DFT results

Calculations on V₂O₅ (vanadium(V) oxide) (No. 12) with r2SCAN yield a highest LO frequency of the IR-active modes of 1108 1/cm.
Calculations on KSbS2 (C2/c) with r²SCAN+rVV10 yield a formation energy from the elements of -0.87 eV atom⁻¹.